Computed values

According to PBEsol on HSE06 geometries, a Sn atom occupying a Si lattice site next to H at an interstitial site (Sn(Si)–H(i)) in alpha-quartz SiO2 (charge 0, spin 1/2, about C1 symmetry, nucleus: O with 1 Si at 1.61 Å and 1 Sn at 1.95 Å, 1.95 Å from the atom with the most spin) has a Fermi contact hyperfine coupling a_iso of ¹⁷O of -57.2 MHz, an anisotropic part b of the ¹⁷O hyperfine interaction (A∥ = a_iso + 2b) of -20.8 MHz, a C_Q(¹⁷O) of -4.39 MHz and an integrated spin magnetization in the atom's Voronoi volume of 0.127 electrons. According to r²SCAN+rVV10, zinc-blende AlN co-doped with 8.33% Ca on the cation sublattice and 8.33% O on the anion sublattice (stress-free, one quasi-random Al44Ca4N44O4 cell) (remark: not checked against measurements) has a unit-cell edge length a of 4.424 angstrom. According to r2SCAN, O at an interstitial site (O(i)) in cubic Nb (Im-3m) (most stable site, O next to 6 Nb) has an O vibrational energy ħω (lowest of three modes, frozen host lattice) of 42 meV, an O LVM energy (middle of 3 modes, fixed host) of 42 meV and a ħω_max of the three O modes (fixed host) of 78 meV. According to HSE06 ΔSCF on r²SCAN+rVV10 geometries, a Si atom (bonded to N and 3 C) of intact adsorbed trimethyl(pyrrolidino)silane on amorphous HfO2 with 6.7 OH groups/nm² (coverage 0.84 per nm²) (remark: not checked against measurements; one small patch, and a learned potential made the glass) has a core-level Si 2p3/2 binding-energy shift (relative to Si bonded to N and 3 C in gaseous SiMe3(NC4H8)) of -0.33 eV.